First-principles data

Q: What does HSE06 give for ordered LiBa0.5Sr0.5H3 [Fm-3m]?
A: The calculated E_gap is 3.06 eV.

Q: What does r2SCAN give for ScMn6AlGe5 [P-6m2]?
A: The calculated E_gap is 0.00 eV.